First-principles data

| Compound | System | Method | Remark | Voltage on the top electrode that makes both polarities equally stable (to first order) [V] |
|---|---|---|---|---|
| a shorted capacitor of polar (Pca21) Hf0.5Zr0.5O2 (001) between Ti-ended TiN(111) electrodes | 8 cation planes thick, ordered alloy, rock-salt TiN strained to fit the film, abrupt single-domain model, polarization counted from cubic fluorite, with 1 O removed for each outermost cation at its top interface | r²SCAN+rVV10 | not checked against measurements | 0.03 |
| tetragonal P4mm PbTiO3(001) ferroelectric capacitor with Pt(001) electrodes under short-circuit boundary conditions | 17 cation planes thick, ending in PbO, fcc Pt strained to fit the film, abrupt single-domain model, with La in place of all the outermost cations at its top interface | r²SCAN+rVV10 | not checked against measurements; carriers spilled into the film in r2SCAN+rVV10, so barriers and fields reflect a pinned band edge, not the interface | -0.58 |